First-principles data

Task: estimate the PBEsol on r2SCAN geometries result for Au on Ni's site in amorphous Ni50Ta50 (mean over sites) (remark: not checked against measurements; a learned potential made the glass; only 2 sites gave a value; sites were chosen for an easy hop of the host's atom).
Answer: binding energy to a neighbouring Ni vacancy (positive if they attract) 0.32 eV and barrier to hop into a neighbouring Ni vacancy 1.62 eV

Q: What does PBEsol on r2SCAN geometries give for substitutional Zn on the Ni site in amorphous Ni<sub>50</sub>Zr<sub>50</sub> (arithmetic mean over sites) (remark: not checked against measurements; a learned potential made the glass; only 1 site gave a value; sites were chosen for an easy hop of the host's atom)?
A: The binding energy to a neighbouring Ni vacancy (positive if they attract) is -0.03 eV and the barrier to hop into a neighbouring Ni vacancy is 0.52 eV.

Task: estimate the RPBE on r2SCAN geometries result for substitutional Sn on the Ni site in amorphous Ni<sub>50</sub>Zr<sub>50</sub> (arithmetic mean over sites) (remark: not checked against measurements; a learned potential made the glass; some hops differ from the host atom's; only 2 sites gave a value; sites were chosen for an easy hop of the host's atom).
Answer: binding energy to a neighbouring Ni vacancy (positive if they attract) 0.37 eV

Q: What does RPBE on r2SCAN geometries give for substitutional Na on the Ni site in amorphous Ni<sub>50</sub>Zr<sub>50</sub> (arithmetic mean over sites) (remark: not checked against measurements; a learned potential made the glass; only 1 site gave a value; sites were chosen for an easy hop of the host's atom)?
A: The binding energy to a neighbouring Ni vacancy (positive if they attract) is 0.13 eV and the barrier to hop into a neighbouring Ni vacancy is 0.10 eV.

Q: What does r²SCAN give for substitutional B on the Ni site in amorphous Ni<sub>50</sub>Zr<sub>50</sub> (arithmetic mean over sites) (remark: not checked against measurements; a learned potential made the glass; only 2 sites gave a value; sites were chosen for an easy hop of the host's atom)?
A: The binding energy to a neighbouring Ni vacancy (positive if they attract) is 0.13 eV and the barrier to hop into a neighbouring Ni vacancy is 1.04 eV.